Simulation summary

| compound | space group | theory | formation energy from the elements [eV per atom] |
|---|---|---|---|
| PdFeRbF6 | #216 | HSE | -2.3 |